Calculations on SnSiC2 (space group P-4m2) (+3% biaxial strain in the (110) plane) with rSCAN yield a softest optical mode frequency at q = 0 (negative if unstable) of 233.6 cm⁻¹.

Calculations on BiBr (space group C2/m) (lattice parameters set to BiI values) with r2SCAN+D3(BJ) yield a calculated E_g^dir of 0.874 eV.

In experiments on unstrained VPt3 (phase not stated), the ordered moment is 1 μB (for V, 1.7 K, atomically ordered). Calculations on D022 VPt3 (-2% [110] uniaxial strain) with PBEsol yield a DOS near E_F (about ±0.2 eV) of 0.898 states/eV per atom, a mean Fermi velocity ⟨v_F⟩ of 3.245 10⁵ m/s, a spin polarisation near the Fermi level of 25.94 %, a maximum site-projected spin moment of 0.533 μ_B, a strain-induced change in total energy of 7.318 meV/atom and a stress along the uniaxial loading direction (positive for tension) of -8.388 GPa.

With r2SCAN, we obtain for Ca4Sc2Mn2O11 (space group P4/mmm) (remark: not the ground state) a maximum site-projected spin moment of 2.382 μ_B.